With PET-OMAD-S (machine-learned potential), we obtain for Ti3Ge (#221) a stiffness matrix element C44 of 59.21 GPa and a Poisson's ratio from the Hill-averaged bulk and shear moduli of 0.381.